r2SCAN+D3(BJ)-ATM predicts that P substituting for O (site 1 of 2) in Cu4O3 (space group I41/amd) (1 in 12) has a N(E) within ~0.4 eV of EF of 0.237 states/eV per atom, a spin polarization near EF of -29.12 %, a total spin magnetic moment of the cell of 3.008 Bohr magnetons and a maximum local spin moment of 0.553 Bohr magnetons.
r2SCAN gives neutral interstitial Hf (Hf_i) in Hf3AlCN (space group P-3m1, trigonal) (48-atom cell) a N(E) within ~0.4 eV of EF of 0.329 states/eV per atom.
r2SCAN+rVV10 gives a Sb dopant on a Nb site (Sb_Nb) (site 1 of 3) in Ta5Nb3C2N2 (space group P3m1, trigonal) (1 in 12) a N(E) within ~0.4 eV of EF of 0.376 states/eV per atom.
PBEsol gives Zr4N3 (space group I4/mmm, tetragonal) a N(E) within ~0.4 eV of EF of 0.477 states/eV per atom.
HSE06 predicts that an In dopant on a Sn site (In_Sn) in U2Fe2Sn (space group P4/mbm, tetragonal) (25% In) (remark: doubtful: the average over energy may be far from the value at the Fermi level itself, and can even change the other way) has a N(E) within ~0.4 eV of EF of 0.578 states/eV per atom.
HSE06 gives a neutral Pd vacancy in PtPd3Ga4 (space group R3) (32-atom cell) a N(E) within ~0.4 eV of EF of 0.231 states/eV per atom.
HSE06 predicts that a Cu dopant on a Pt site (Cu_Pt) in skutterudite BaPt4Ge12 (1 in 8) has a N(E) within ~0.4 eV of EF of 0.403 states/eV per atom.
r2SCAN gives Mg3Y2Cu (space group P6_3/mmc, hexagonal) a N(E) within ~0.4 eV of EF of 0.936 states/eV per atom.
LDA predicts that Fe2Si3 (space group P-3m1, trigonal) has a N(E) within ~0.4 eV of EF of 0.633 states/eV per atom.
HSE06 predicts that Y4GeBi2Te (space group P2/m, monoclinic) has a N(E) within ~0.4 eV of EF of 0.146 states/eV per atom.
OFR2 gives C49 TiSi2 (space group Cmcm, orthorhombic) a N(E) within ~0.4 eV of EF of 0.283 states/eV per atom.
r2SCAN+SOC gives a neutral H interstitial in TaVRh6 (space group P4/mmm) (32-atom cell) a N(E) within ~0.4 eV of EF of 0.579 states/eV per atom.
r2SCAN gives cubic Laves phase YCo2 (space group Fd-3m) a N(E) within ~0.4 eV of EF of 0.845 states/eV per atom, a spin polarization near EF of -58.49 % and a maximum local spin moment of 1.413 Bohr magnetons.
r2SCAN gives a neutral Cu-on-Ni antisite in HfNiCuIn (space group P-3m1) (32-atom cell) a N(E) within ~0.4 eV of EF of 0.467 states/eV per atom.
r2SCAN+rVV10 predicts that hexagonal WC has a N(E) within ~0.4 eV of EF of 0.144 states/eV per atom.
r2SCAN+rVV10 gives a neutral Rh vacancy (V_Rh) (next to 2 Pt and 10 Rh) in Rh5Pt (space group P-62m, hexagonal) (36-atom cell) a N(E) within ~0.4 eV of EF of 1.672 states/eV per atom.
HSE06 gives a Cl dopant on a S site (Cl_S) in AgSO4 (space group P-1, triclinic) (1 in 6) a N(E) within ~0.4 eV of EF of 0.272 states/eV per atom.
PBEsol predicts that SiSn (space group Fmmm, orthorhombic) has a N(E) within ~0.4 eV of EF of 0.159 states/eV per atom.
PBEsol gives a neutral Cu-on-Mo antisite defect (Cu_Mo) (next to 12 Al) in WMo3Cu2Al10 (space group Cmmm, orthorhombic) (32-atom cell) a N(E) within ~0.4 eV of EF of 0.237 states/eV per atom.
PBEsol predicts that NaTi2O4 (space group Fd-3m) has a N(E) within ~0.4 eV of EF of 0.337 states/eV per atom.
r2SCAN+D3(BJ) predicts that a neutral S vacancy in Hf3SSe3Te2 (space group P3m1) (36-atom cell) has a N(E) within ~0.4 eV of EF of 0.281 states/eV per atom.
HSE03 gives Ni5Sn3 (space group Cmmm, orthorhombic) a N(E) within ~0.4 eV of EF of 0.368 states/eV per atom.
HSE06 gives W6Mo (space group Fmmm, orthorhombic) a N(E) within ~0.4 eV of EF of 0.344 states/eV per atom.
LDA predicts that a neutral Zn vacancy (V_Zn) in MgLaZnIn2 (space group I-4m2, tetragonal) (25-atom cell) has a N(E) within ~0.4 eV of EF of 0.444 states/eV per atom.